DFT results

cubic BAs (F-43m), (210) surface
functional: r2SCAN
remark: may be polar
E_surf: 1.83 J/m²